Task: estimate the r2SCAN result for phosphorus incorporated on the germanium sublattice (P_{Ge}) (site 2 of 6) in PbSi5Ge6 (P3m1) (1 in every 18 substituted).
Answer: a 3.973 Å, cell length c 19.95 Å, ⟨dNN⟩ (dopant site, 4-fold coordination) 2.528 Å and volume change per atom -0.274 %